DFT results

According to HISS + transition-state theory with a kT/h prefactor, a Si dangling bond (backed by three C) near the interface of nitrided SiO2 on the polar faces of 4H-SiC (0.7 Å into the 4H-SiC from interface 1, the Si face, (0001), of 4H-SiC against nitrided SiO2, total charge 0, reaction: Si• + HCl → Si-Cl + H) (remark: one path at one site in one model; not checked against measurements) has a log10 of the zero-point-corrected forward rate per second (at 125 °C) of 10.8, a log10 of the zero-point-corrected forward rate per second (at 400 °C) of 11.9, a log10 of the zero-point-corrected reverse rate per second (at 125 °C) of 2.3 and a log10 of the zero-point-corrected reverse rate per second (at 400 °C) of 6.9.
According to r²SCAN + transition-state theory with a kT/h prefactor, a Si dangling bond with three Si back-bonds in the near-interface region of Si(001) covered by HfSiO4 (0.5 Å into the Si from interface 2, the lower (001) face of Si against HfSiO4, total charge 0, reaction: Si-Cl + H2O → Si-OH + HCl) (remark: one path at one site in one model; more than one step, with one saddle converged; not checked against measurements) has a log10 of the zero-point-corrected forward rate per second (at 125 °C) of -4.0 and a log10 of the zero-point-corrected forward rate per second (at 400 °C) of 3.1.
According to r²SCAN+rVV10 + transition-state theory with a kT/h prefactor, a Si dangling bond (backed by three Si, a centre of the Pb family) near the interface of SiO2 on Si(001) (model 2) (1.2 Å into the Si from interface 2, total charge 0, reaction: Si-H + NH3 → Si-NH2 + H2) (remark: one path at one site in one model; the bonds that change differ from those named; not checked against measurements) has a log10 of the zero-point-corrected forward rate per second (at 125 °C) of -9.7 and a log10 of the zero-point-corrected forward rate per second (at 400 °C) of -0.2.
According to r²SCAN + transition-state theory with a kT/h prefactor, a germanium dangling bond with two O back-bonds and one Ge back-bond near the GeO2/Ge(001) interface (model no. 2) (1.1 Å into the amorphous GeO2 from interface 1, total charge 0, reaction: Ge-H + H2O → Ge-OH + H2) (remark: one path at one site in one model; an end point may not be fully relaxed; not checked against measurements) has a log10 of the zero-point-corrected forward rate per second (at 125 °C) of -5.1, a log10 of the zero-point-corrected forward rate per second (at 400 °C) of 2.5, a log10 of the zero-point-corrected reverse rate per second (at 125 °C) of -2.2 and a log10 of the zero-point-corrected reverse rate per second (at 400 °C) of 4.2.